First-principles data

At the r²SCAN on r²SCAN+rVV10 geometries level, a freestanding (111)-oriented HfO2 thin film 6 cation layers thick, cut from the ferroelectric orthorhombic Pca2_1 phase (polar along c, 1×2 in-plane supercell, 2 ion pairs adsorbed (OH⁻ on the positive side, H⁺ on the negative side), 2 substitutional lanthanum on hafnium sites and 1 oxygen vacancy per 90 Å² supercell, dopants in the cation plane nearest the positive polar surface) (remark: the same calculation in r2SCAN+rVV10 missed its lab check) shows a segregation energy relative to the film center (negative if favorable) of -2.350 eV per La.